Al₇Ga₂W₂(010) surface (#12), 12.2 Å film | hybrid DFT (HSE06) (remark: doubtful: it includes the strain energy of another functional's geometry) | surface energy σ: 1.46 J/m2